We ran GGA-PBEsol on Zr$_2$V$_3$Mo$_2$ (R$\bar{3}$m) and found that its c$_{33}$ is 226.1 GPa, its c$_{44}$ is 37.11 GPa, its Voigt-Reuss-Hill Poisson ratio ν$_{VRH}$ is 0.407, its v$_L$ (polycrystal) is 5.235 km s⁻¹, its polycrystalline shear wave velocity is 2.072 km s⁻¹ and its Debye temperature from elastic constants is 278.4 K. When KGaBr$_6$ (P1) (-1% uniaxial strain along [001]) is calculated with GGA-PBEsol (remark: doubtful), the electron effective mass is 1.94 m_0. We ran PET-MAD-S 1.6 (machine-learned potential) on CsICl$_6$ (R$\bar{3}$) (-3% biaxial strain in the (0001) plane) and found that its mean atomic volume is 31 Å³ per atom. When Na$_6$CrFeSi$_2$C$_2$O$_{14}$ (Pm) (+1.5% shear strain between [010] and [100]) is calculated with HSE (remark: not the ground state), the computed band gap is 3.7 eV. When Sr3Au6Zn3AlGa2 (F222) is calculated with r²SCAN, the longest Zn bond length in the first coordination shell is 2.613 Å. When CaInZnSi$_2$ (I$\bar{4}$m2) is calculated with HISS, the near-Fermi-level density of states (DOS, window half-width ≈ 0.2 eV) is 0.258 states/eV per atom. In experiments on unstrained Ag (phase not stated), the band gap is 0 eV (a metal, no gap). We ran revTPSS on 4H-Ag (-3% uniaxial strain along [0001], other dimensions held) and found that its computed band gap is 0.0 eV. We ran r²SCAN on CdAl$_2$O$_4$ (P2$_1$/m) (+1% biaxial strain in the (001) plane) and found that its longest Cd bond length in the first coordination shell is 2.632 Å and its perpendicular strain ε$_⊥$ along the (001) normal is -0.344 %. When C$_2$HCl$_5$ (Pnma) (at 1.5 GPa) is calculated with r²SCAN+rVV10+SOC, the mean atomic volume is 19 Å³ per atom. We ran MS1 on CaAt2 (P-3m1) (+1% biaxial strain in the (0001) plane) and found that its electron effective mass is 0.23 m_0. When W3C (Pnma) is calculated with GGA-PBEsol, the lowest Γ-point phonon frequency excluding acoustic modes (imaginary reported as negative) is 44.28 cm-1. When Pb$_4$CdSeTe$_4$ (I4/mmm) is calculated with GGA-PBEsol, the computed band gap is 0.3 eV. When AgSnBi (Cm) is calculated with PET-OMat-S (machine-learned potential), the mean atomic volume is 28 Å³ per atom. When BaCdAu$_2$As$_2$ (P$\bar{3}$m1) is calculated with PET-OMat-S (machine-learned potential) (remark: without LO-TO splitting), the top zone-centre optical mode is 140 cm-1. We ran optB88-vdW on AgAuS (C2/c) (remark: doubtful: it includes the strain energy of another functional's geometry) and found that its ΔE$_f$ is 0.0 eV atom⁻¹. When LaTa$_2$Ge$_2$ (I4/mmm) is calculated with GGA-PBEsol, the ΔE$_f$ is -0.6 eV atom⁻¹. We ran WC on Ba$_2$PtNi$_3$ (R$\bar{3}$m) and found that its near-Fermi-level density of states (DOS, window half-width ≈ 0.2 eV) is 0.550 states/eV per atom. When Mg$_2$Cd$_2$ZnS$_5$ (P1) (P1 order with 50% unlike pairs) is calculated with GGA-PBEsol, the relative energy E$_{rel}$ (reference: Cm ordering) is 1.546 meV per atom. We ran rVV10 on C$_{16}$H$_4$F$_6$N$_2$S$_2$ (P$\bar{1}$) and found that its ΔE$_f$ is -0.4 eV atom⁻¹. We ran GGA-PBEsol on Cu$_4$Al$_2$InBS$_8$ (C2) (+1% biaxial strain in the (001) plane, other dimensions held) and found that its m$_h$* (harmonic average over directions) is 0.731 m_0, its energy difference ΔE with respect to the unstrained lattice is 2.066 meV per atom and its avg. in-plane stress (+ = tension) is 2.042 GPa. When TlRuCrO6 (P-31c) is calculated with HSE (remark: doubtful), the net spin moment is 0.1 μ_B/atom. We ran MACE-MPA-0 (machine-learned potential) on RhSbSe$_4$ (C2/m) (remark: doubtful: it includes the strain energy of another functional's geometry) and found that its ΔE$_f$ is -0.3 eV atom⁻¹. When Ir$_8$Ni (I4/mmm) is calculated with PBEsol+DMFT, the computed band gap is 0.0 eV. We ran MACE-MPA-0 (machine-learned potential) on LaBiO$_2$ (R$\bar{3}$m) (remark: without LO-TO splitting) and found that its top zone-centre optical mode is 463 cm-1. When Co$_2$PdPtFe$_8$ (C2/m) is calculated with r²SCAN, the near-Fermi-level density of states (DOS, window half-width ≈ 0.4 eV) is 0.675 states/eV per atom, the spin polarization ratio near the Fermi energy is -62.67 %, the modulus of rigidity (Hill average) is 57.81 GPa, the aggregate Young's modulus Y (VRH) is 156.8 GPa, the largest local spin magnetic moment μ$_{spin}$ is 2.958 μB and the Voigt-Reuss-Hill Poisson ratio ν$_{VRH}$ is 0.357. When C$_{18}$H$_{10}$Cl$_2$Sb$_2$ (P2$_1$/c) is calculated with DD-r²SCANH, the computed minimum direct band gap is 4.494 eV. We ran HSE06+D3(BJ) on WTi$_2$S$_2$Se$_4$ (P3m1) and found that its computed band gap is 0.3 eV. When VCuIn2 (P4/mmm) is calculated with DFT-LDA (remark: doubtful: it includes the strain energy of another functional's geometry), the ΔE$_f$ is 0.1 eV atom⁻¹. When C$_{16}$Co$_3$CrNO$_{14}$ (P2$_1$/m) is calculated with r²SCAN+rVV10, the computed band gap is 1.8 eV. When Ga4GeSb2Se (I-42m) is calculated with PET-MAD-S 1.6 (machine-learned potential), the c$_{44}$ is 37.53 GPa, the Voigt-Reuss-Hill Poisson ratio ν$_{VRH}$ is 0.260, the v$_L$ (polycrystal) is 4.143 km s⁻¹, the polycrystalline shear wave velocity is 2.358 km s⁻¹ and the Debye temperature from elastic constants is 262.1 K. We ran PET-OMat-S (machine-learned potential) on Ba$_2$AlGeP (P2$_1$/m) (on the lattice of Ba2AlSnP) and found that its compression modulus is 20 GPa. When FeCo$_4$Ga$_3$ (P4/mmm) is calculated with PET-OMat-S (machine-learned potential), the mean atomic volume is 12 Å³ per atom.